Simulation summary

MgMnTi<sub>2</sub>O<sub>6</sub> (R3, #146) | HSE06 (remark: without scattering by spins) | a-axis lattice thermal conductivity at 300 K (BTE, HSE06) 7.54 W/(m·K) | lattice thermal conductivity along the b axis at 300 K from the Boltzmann transport equation with HSE06 7.54 W/(m·K) | lattice thermal conductivity along the c axis at 300 K (BTE, HSE06) 6.73 W/(m·K) | direction-averaged LTC in the isotopically pure limit at 300 K (phonon BTE at the HSE06 level) 7.30 W/(m·K) | largest principal value of the lattice thermal conductivity tensor at 300 K (HSE06, phonon BTE) 7.54 W/(m·K)
monoclinic GaAlO<sub>3</sub> | HSE06 | a-axis lattice thermal conductivity at 300 K (BTE, HSE06) 18.99 W/(m·K) | lattice thermal conductivity along the b axis at 300 K from the Boltzmann transport equation with HSE06 35.28 W/(m·K) | lattice thermal conductivity along the c axis at 300 K (BTE, HSE06) 22.45 W/(m·K) | phonon mean free path at 50% cumulative lattice thermal conductivity at 300 K (BTE, HSE06) 70.3 nm | direction-averaged LTC in the isotopically pure limit at 300 K (phonon BTE at the HSE06 level) 26.01 W/(m·K) | four-phonon scattering fraction for heat-carrying phonons at 300 K (BTE, HSE06) 3.0 %
In<sub>2</sub>MoO<sub>6</sub> (P4<sub>2</sub>/mnm, #136) | HSE06 | a-axis lattice thermal conductivity at 300 K (BTE, HSE06) 5.98 W/(m·K) | lattice thermal conductivity along the b axis at 300 K from the Boltzmann transport equation with HSE06 5.98 W/(m·K) | lattice thermal conductivity along the c axis at 300 K (BTE, HSE06) 5.57 W/(m·K) | phonon mean free path at 50% cumulative lattice thermal conductivity at 300 K (BTE, HSE06) 13.3 nm | direction-averaged LTC in the isotopically pure limit at 300 K (phonon BTE at the HSE06 level) 5.87 W/(m·K) | four-phonon scattering fraction for heat-carrying phonons at 300 K (BTE, HSE06) 10.3 %
stranskiite (CuZn<sub>2</sub>(AsO<sub>4</sub>)<sub>2</sub>) | HSE06 (remark: without scattering by spins) | a-axis lattice thermal conductivity at 300 K (BTE, HSE06) 7.12 W/(m·K) | lattice thermal conductivity along the b axis at 300 K from the Boltzmann transport equation with HSE06 5.96 W/(m·K) | lattice thermal conductivity along the c axis at 300 K (BTE, HSE06) 3.84 W/(m·K) | direction-averaged LTC in the isotopically pure limit at 300 K (phonon BTE at the HSE06 level) 5.56 W/(m·K) | largest principal value of the lattice thermal conductivity tensor at 300 K (HSE06, phonon BTE) 7.30 W/(m·K)
rhombohedral alite (Ca<sub>3</sub>SiO<sub>5</sub>) | HSE06 | a-axis lattice thermal conductivity at 300 K (BTE, HSE06) 2.77 W/(m·K) | lattice thermal conductivity along the b axis at 300 K from the Boltzmann transport equation with HSE06 2.77 W/(m·K) | lattice thermal conductivity along the c axis at 300 K (BTE, HSE06) 2.49 W/(m·K) | phonon mean free path at 50% cumulative lattice thermal conductivity at 300 K (BTE, HSE06) 13.0 nm | direction-averaged LTC in the isotopically pure limit at 300 K (phonon BTE at the HSE06 level) 2.68 W/(m·K) | four-phonon scattering fraction for heat-carrying phonons at 300 K (BTE, HSE06) 11.0 %
double perovskite strontium copper tellurate | HSE06 (remark: without scattering by spins) | a-axis lattice thermal conductivity at 300 K (BTE, HSE06) 2.24 W/(m·K) | lattice thermal conductivity along the b axis at 300 K from the Boltzmann transport equation with HSE06 2.24 W/(m·K) | lattice thermal conductivity along the c axis at 300 K (BTE, HSE06) 1.76 W/(m·K) | direction-averaged LTC in the isotopically pure limit at 300 K (phonon BTE at the HSE06 level) 2.08 W/(m·K) | largest principal value of the lattice thermal conductivity tensor at 300 K (HSE06, phonon BTE) 2.24 W/(m·K)
Ba<sub>4</sub>Bi<sub>2</sub>O (I4mm, #107) | HSE06 | a-axis lattice thermal conductivity at 300 K (BTE, HSE06) 1.46 W/(m·K) | lattice thermal conductivity along the b axis at 300 K from the Boltzmann transport equation with HSE06 1.46 W/(m·K) | lattice thermal conductivity along the c axis at 300 K (BTE, HSE06) 0.68 W/(m·K) | phonon mean free path at 50% cumulative lattice thermal conductivity at 300 K (BTE, HSE06) 13.6 nm | direction-averaged LTC in the isotopically pure limit at 300 K (phonon BTE at the HSE06 level) 1.20 W/(m·K) | four-phonon scattering fraction for heat-carrying phonons at 300 K (BTE, HSE06) 14.0 %
CuGa<sub>2</sub>AsS<sub>2</sub> (I-4m2, #119) | HSE06 | a-axis lattice thermal conductivity at 300 K (BTE, HSE06) 10.89 W/(m·K) | lattice thermal conductivity along the b axis at 300 K from the Boltzmann transport equation with HSE06 10.89 W/(m·K) | lattice thermal conductivity along the c axis at 300 K (BTE, HSE06) 7.15 W/(m·K) | phonon mean free path at 50% cumulative lattice thermal conductivity at 300 K (BTE, HSE06) 178.3 nm | direction-averaged LTC in the isotopically pure limit at 300 K (phonon BTE at the HSE06 level) 9.70 W/(m·K) | four-phonon scattering fraction for heat-carrying phonons at 300 K (BTE, HSE06) 13.4 %
chalcopyrite MgGeP<sub>2</sub> | HSE06 | a-axis lattice thermal conductivity at 300 K (BTE, HSE06) 23.16 W/(m·K) | lattice thermal conductivity along the b axis at 300 K from the Boltzmann transport equation with HSE06 23.16 W/(m·K) | lattice thermal conductivity along the c axis at 300 K (BTE, HSE06) 26.33 W/(m·K) | phonon mean free path at 50% cumulative lattice thermal conductivity at 300 K (BTE, HSE06) 207.8 nm | direction-averaged LTC in the isotopically pure limit at 300 K (phonon BTE at the HSE06 level) 25.56 W/(m·K) | four-phonon scattering fraction for heat-carrying phonons at 300 K (BTE, HSE06) 6.4 %
ordered Cd<sub>0.75</sub>Zn<sub>0.25</sub>Se (P-43m, #215) | HSE06 | a-axis lattice thermal conductivity at 300 K (BTE, HSE06) 6.92 W/(m·K) | lattice thermal conductivity along the b axis at 300 K from the Boltzmann transport equation with HSE06 6.92 W/(m·K) | lattice thermal conductivity along the c axis at 300 K (BTE, HSE06) 6.92 W/(m·K) | phonon mean free path at 50% cumulative lattice thermal conductivity at 300 K (BTE, HSE06) 179.2 nm | direction-averaged LTC in the isotopically pure limit at 300 K (phonon BTE at the HSE06 level) 7.03 W/(m·K) | four-phonon scattering fraction for heat-carrying phonons at 300 K (BTE, HSE06) 19.1 %
BeZnSi2P4 (I-42m) | HSE06 | a-axis lattice thermal conductivity at 300 K (BTE, HSE06) 51.21 W/(m·K) | lattice thermal conductivity along the b axis at 300 K from the Boltzmann transport equation with HSE06 51.21 W/(m·K) | lattice thermal conductivity along the c axis at 300 K (BTE, HSE06) 44.10 W/(m·K) | phonon mean free path at 50% cumulative lattice thermal conductivity at 300 K (BTE, HSE06) 605.5 nm | direction-averaged LTC in the isotopically pure limit at 300 K (phonon BTE at the HSE06 level) 51.60 W/(m·K) | four-phonon scattering fraction for heat-carrying phonons at 300 K (BTE, HSE06) 5.5 %
GeO (P212121) | HSE06 | a-axis lattice thermal conductivity at 300 K (BTE, HSE06) 2.72 W/(m·K) | lattice thermal conductivity along the b axis at 300 K from the Boltzmann transport equation with HSE06 2.68 W/(m·K) | lattice thermal conductivity along the c axis at 300 K (BTE, HSE06) 2.86 W/(m·K) | phonon mean free path at 50% cumulative lattice thermal conductivity at 300 K (BTE, HSE06) 17.8 nm | direction-averaged LTC in the isotopically pure limit at 300 K (phonon BTE at the HSE06 level) 2.79 W/(m·K) | four-phonon scattering fraction for heat-carrying phonons at 300 K (BTE, HSE06) 5.1 %
CdSi<sub>2</sub>O<sub>5</sub> (Pbam, #55) | HSE06 | a-axis lattice thermal conductivity at 300 K (BTE, HSE06) 5.86 W/(m·K) | lattice thermal conductivity along the b axis at 300 K from the Boltzmann transport equation with HSE06 9.66 W/(m·K) | lattice thermal conductivity along the c axis at 300 K (BTE, HSE06) 7.12 W/(m·K) | phonon mean free path at 50% cumulative lattice thermal conductivity at 300 K (BTE, HSE06) 38.1 nm | direction-averaged LTC in the isotopically pure limit at 300 K (phonon BTE at the HSE06 level) 7.68 W/(m·K) | four-phonon scattering fraction for heat-carrying phonons at 300 K (BTE, HSE06) 6.3 %
Mn(SeO<sub>3</sub>)<sub>2</sub> (P2<sub>1</sub>/c, #14) | HSE06 (remark: without scattering by spins) | a-axis lattice thermal conductivity at 300 K (BTE, HSE06) 16.02 W/(m·K) | lattice thermal conductivity along the b axis at 300 K from the Boltzmann transport equation with HSE06 6.58 W/(m·K) | lattice thermal conductivity along the c axis at 300 K (BTE, HSE06) 11.82 W/(m·K) | direction-averaged LTC in the isotopically pure limit at 300 K (phonon BTE at the HSE06 level) 11.15 W/(m·K) | largest principal value of the lattice thermal conductivity tensor at 300 K (HSE06, phonon BTE) 16.04 W/(m·K)
Al<sub>2</sub>GeSe (I-42d, #122) | HSE06 | a-axis lattice thermal conductivity at 300 K (BTE, HSE06) 22.62 W/(m·K) | lattice thermal conductivity along the b axis at 300 K from the Boltzmann transport equation with HSE06 22.62 W/(m·K) | lattice thermal conductivity along the c axis at 300 K (BTE, HSE06) 21.21 W/(m·K) | phonon mean free path at 50% cumulative lattice thermal conductivity at 300 K (BTE, HSE06) 243.9 nm | direction-averaged LTC in the isotopically pure limit at 300 K (phonon BTE at the HSE06 level) 23.47 W/(m·K) | four-phonon scattering fraction for heat-carrying phonons at 300 K (BTE, HSE06) 9.4 %
Hf<sub>2</sub>N<sub>2</sub>S (Immm, #71) | HSE06 | a-axis lattice thermal conductivity at 300 K (BTE, HSE06) 20.23 W/(m·K) | lattice thermal conductivity along the b axis at 300 K from the Boltzmann transport equation with HSE06 18.65 W/(m·K) | lattice thermal conductivity along the c axis at 300 K (BTE, HSE06) 8.45 W/(m·K) | phonon mean free path at 50% cumulative lattice thermal conductivity at 300 K (BTE, HSE06) 72.7 nm | direction-averaged LTC in the isotopically pure limit at 300 K (phonon BTE at the HSE06 level) 15.89 W/(m·K) | four-phonon scattering fraction for heat-carrying phonons at 300 K (BTE, HSE06) 10.9 %
YTi<sub>2</sub>O<sub>5</sub> (Pmn2<sub>1</sub>, #31) | HSE06 (remark: without scattering by spins, k-mesh untested) | a-axis lattice thermal conductivity at 300 K (BTE, HSE06) 6.42 W/(m·K) | lattice thermal conductivity along the b axis at 300 K from the Boltzmann transport equation with HSE06 4.34 W/(m·K) | lattice thermal conductivity along the c axis at 300 K (BTE, HSE06) 3.97 W/(m·K) | direction-averaged LTC in the isotopically pure limit at 300 K (phonon BTE at the HSE06 level) 4.93 W/(m·K) | largest principal value of the lattice thermal conductivity tensor at 300 K (HSE06, phonon BTE) 6.42 W/(m·K)
Li<sub>2</sub>O (Pnma, #62) | HSE06 | a-axis lattice thermal conductivity at 300 K (BTE, HSE06) 4.09 W/(m·K) | lattice thermal conductivity along the b axis at 300 K from the Boltzmann transport equation with HSE06 3.90 W/(m·K) | lattice thermal conductivity along the c axis at 300 K (BTE, HSE06) 3.53 W/(m·K) | phonon mean free path at 50% cumulative lattice thermal conductivity at 300 K (BTE, HSE06) 3.4 nm | direction-averaged LTC in the isotopically pure limit at 300 K (phonon BTE at the HSE06 level) 3.87 W/(m·K) | four-phonon scattering fraction for heat-carrying phonons at 300 K (BTE, HSE06) 18.0 %
Rb<sub>2</sub>PdP<sub>2</sub> (Cmcm, #63) | HSE06 | a-axis lattice thermal conductivity at 300 K (BTE, HSE06) 0.73 W/(m·K) | lattice thermal conductivity along the b axis at 300 K from the Boltzmann transport equation with HSE06 0.56 W/(m·K) | lattice thermal conductivity along the c axis at 300 K (BTE, HSE06) 1.22 W/(m·K) | phonon mean free path at 50% cumulative lattice thermal conductivity at 300 K (BTE, HSE06) 5.0 nm | direction-averaged LTC in the isotopically pure limit at 300 K (phonon BTE at the HSE06 level) 0.84 W/(m·K) | four-phonon scattering fraction for heat-carrying phonons at 300 K (BTE, HSE06) 21.7 %
ordoñezite (ZnSb<sub>2</sub>O<sub>6</sub>) | HSE06 | a-axis lattice thermal conductivity at 300 K (BTE, HSE06) 19.68 W/(m·K) | lattice thermal conductivity along the b axis at 300 K from the Boltzmann transport equation with HSE06 19.68 W/(m·K) | lattice thermal conductivity along the c axis at 300 K (BTE, HSE06) 19.98 W/(m·K) | phonon mean free path at 50% cumulative lattice thermal conductivity at 300 K (BTE, HSE06) 69.2 nm | direction-averaged LTC in the isotopically pure limit at 300 K (phonon BTE at the HSE06 level) 20.31 W/(m·K) | four-phonon scattering fraction for heat-carrying phonons at 300 K (BTE, HSE06) 5.9 %
SrGeTeO<sub>6</sub> (P312, #149) | HSE06 | a-axis lattice thermal conductivity at 300 K (BTE, HSE06) 12.45 W/(m·K) | lattice thermal conductivity along the b axis at 300 K from the Boltzmann transport equation with HSE06 12.45 W/(m·K) | lattice thermal conductivity along the c axis at 300 K (BTE, HSE06) 5.47 W/(m·K) | phonon mean free path at 50% cumulative lattice thermal conductivity at 300 K (BTE, HSE06) 36.6 nm | direction-averaged LTC in the isotopically pure limit at 300 K (phonon BTE at the HSE06 level) 10.31 W/(m·K) | four-phonon scattering fraction for heat-carrying phonons at 300 K (BTE, HSE06) 5.2 %
Sr2InNbO6 (P21/c) | HSE06 | a-axis lattice thermal conductivity at 300 K (BTE, HSE06) 3.67 W/(m·K) | lattice thermal conductivity along the b axis at 300 K from the Boltzmann transport equation with HSE06 3.50 W/(m·K) | lattice thermal conductivity along the c axis at 300 K (BTE, HSE06) 3.71 W/(m·K) | phonon mean free path at 50% cumulative lattice thermal conductivity at 300 K (BTE, HSE06) 25.0 nm | direction-averaged LTC in the isotopically pure limit at 300 K (phonon BTE at the HSE06 level) 3.66 W/(m·K) | four-phonon scattering fraction for heat-carrying phonons at 300 K (BTE, HSE06) 9.7 %
hexagonal YGaO3 (P63cm) | HSE06 | a-axis lattice thermal conductivity at 300 K (BTE, HSE06) 8.79 W/(m·K) | lattice thermal conductivity along the b axis at 300 K from the Boltzmann transport equation with HSE06 8.79 W/(m·K) | lattice thermal conductivity along the c axis at 300 K (BTE, HSE06) 13.49 W/(m·K) | phonon mean free path at 50% cumulative lattice thermal conductivity at 300 K (BTE, HSE06) 91.4 nm | direction-averaged LTC in the isotopically pure limit at 300 K (phonon BTE at the HSE06 level) 10.46 W/(m·K) | four-phonon scattering fraction for heat-carrying phonons at 300 K (BTE, HSE06) 3.7 %
CuTaO<sub>3</sub> (C2/m, #12) | HSE06 | a-axis lattice thermal conductivity at 300 K (BTE, HSE06) 4.58 W/(m·K) | lattice thermal conductivity along the b axis at 300 K from the Boltzmann transport equation with HSE06 3.60 W/(m·K) | lattice thermal conductivity along the c axis at 300 K (BTE, HSE06) 4.74 W/(m·K) | phonon mean free path at 50% cumulative lattice thermal conductivity at 300 K (BTE, HSE06) 68.0 nm | direction-averaged LTC in the isotopically pure limit at 300 K (phonon BTE at the HSE06 level) 4.37 W/(m·K) | four-phonon scattering fraction for heat-carrying phonons at 300 K (BTE, HSE06) 11.0 %
InF3 (R-3c) | HSE06 | a-axis lattice thermal conductivity at 300 K (BTE, HSE06) 2.61 W/(m·K) | lattice thermal conductivity along the b axis at 300 K from the Boltzmann transport equation with HSE06 2.61 W/(m·K) | lattice thermal conductivity along the c axis at 300 K (BTE, HSE06) 3.49 W/(m·K) | phonon mean free path at 50% cumulative lattice thermal conductivity at 300 K (BTE, HSE06) 8.1 nm | direction-averaged LTC in the isotopically pure limit at 300 K (phonon BTE at the HSE06 level) 2.90 W/(m·K) | four-phonon scattering fraction for heat-carrying phonons at 300 K (BTE, HSE06) 23.1 %
Rb3AuPb4 (Pmmn) | HSE06 | a-axis lattice thermal conductivity at 300 K (BTE, HSE06) 0.25 W/(m·K) | lattice thermal conductivity along the b axis at 300 K from the Boltzmann transport equation with HSE06 0.23 W/(m·K) | lattice thermal conductivity along the c axis at 300 K (BTE, HSE06) 0.58 W/(m·K) | phonon mean free path at 50% cumulative lattice thermal conductivity at 300 K (BTE, HSE06) 11.0 nm | direction-averaged LTC in the isotopically pure limit at 300 K (phonon BTE at the HSE06 level) 0.35 W/(m·K) | four-phonon scattering fraction for heat-carrying phonons at 300 K (BTE, HSE06) 15.3 %
LaYO<sub>3</sub> (Ibca, #73) | HSE06 | a-axis lattice thermal conductivity at 300 K (BTE, HSE06) 5.35 W/(m·K) | lattice thermal conductivity along the b axis at 300 K from the Boltzmann transport equation with HSE06 5.46 W/(m·K) | lattice thermal conductivity along the c axis at 300 K (BTE, HSE06) 6.04 W/(m·K) | phonon mean free path at 50% cumulative lattice thermal conductivity at 300 K (BTE, HSE06) 78.4 nm | direction-averaged LTC in the isotopically pure limit at 300 K (phonon BTE at the HSE06 level) 5.62 W/(m·K) | four-phonon scattering fraction for heat-carrying phonons at 300 K (BTE, HSE06) 2.9 %
Li<sub>2</sub>ZrWO<sub>6</sub> (R3, #146) | HSE06 | a-axis lattice thermal conductivity at 300 K (BTE, HSE06) 3.54 W/(m·K) | lattice thermal conductivity along the b axis at 300 K from the Boltzmann transport equation with HSE06 3.54 W/(m·K) | lattice thermal conductivity along the c axis at 300 K (BTE, HSE06) 4.50 W/(m·K) | phonon mean free path at 50% cumulative lattice thermal conductivity at 300 K (BTE, HSE06) 13.7 nm | direction-averaged LTC in the isotopically pure limit at 300 K (phonon BTE at the HSE06 level) 3.88 W/(m·K) | four-phonon scattering fraction for heat-carrying phonons at 300 K (BTE, HSE06) 6.5 %
BiSbSeBr (R-3m, #166) | HSE06+D3 (remark: k-mesh untested) | a-axis lattice thermal conductivity at 300 K (BTE, HSE06) 3.31 W/(m·K) | lattice thermal conductivity along the b axis at 300 K from the Boltzmann transport equation with HSE06 3.31 W/(m·K) | lattice thermal conductivity along the c axis at 300 K (BTE, HSE06) 0.56 W/(m·K) | largest principal value of the lattice thermal conductivity tensor at 300 K (HSE06, phonon BTE) 3.31 W/(m·K) | direction-averaged LTC in the isotopically pure limit at 300 K (phonon BTE at the HSE06 level) 2.42 W/(m·K)
wurtz-stannite Ag<sub>2</sub>CdSiS<sub>4</sub> | HSE06 | a-axis lattice thermal conductivity at 300 K (BTE, HSE06) 1.18 W/(m·K) | lattice thermal conductivity along the b axis at 300 K from the Boltzmann transport equation with HSE06 0.89 W/(m·K) | lattice thermal conductivity along the c axis at 300 K (BTE, HSE06) 1.14 W/(m·K) | phonon mean free path at 50% cumulative lattice thermal conductivity at 300 K (BTE, HSE06) 55.4 nm | direction-averaged LTC in the isotopically pure limit at 300 K (phonon BTE at the HSE06 level) 1.08 W/(m·K) | four-phonon scattering fraction for heat-carrying phonons at 300 K (BTE, HSE06) 24.7 %
NdBiO2Br2 (P4mm) | HSE06+D3 | a-axis lattice thermal conductivity at 300 K (BTE, HSE06) 4.82 W/(m·K) | lattice thermal conductivity along the b axis at 300 K from the Boltzmann transport equation with HSE06 4.82 W/(m·K) | lattice thermal conductivity along the c axis at 300 K (BTE, HSE06) 0.91 W/(m·K) | four-phonon scattering fraction for heat-carrying phonons at 300 K (BTE, HSE06) 10.1 % | largest principal value of the lattice thermal conductivity tensor at 300 K (HSE06, phonon BTE) 4.82 W/(m·K) | phonon mean free path at 50% cumulative lattice thermal conductivity at 300 K (BTE, HSE06) 12.7 nm
ordered Ga<sub>0.75</sub>Al<sub>0.25</sub>P (I-42m, #121) | HSE06 | a-axis lattice thermal conductivity at 300 K (BTE, HSE06) 57.99 W/(m·K) | lattice thermal conductivity along the b axis at 300 K from the Boltzmann transport equation with HSE06 57.99 W/(m·K) | lattice thermal conductivity along the c axis at 300 K (BTE, HSE06) 58.77 W/(m·K) | phonon mean free path at 50% cumulative lattice thermal conductivity at 300 K (BTE, HSE06) 826.9 nm | direction-averaged LTC in the isotopically pure limit at 300 K (phonon BTE at the HSE06 level) 59.93 W/(m·K) | four-phonon scattering fraction for heat-carrying phonons at 300 K (BTE, HSE06) 7.5 %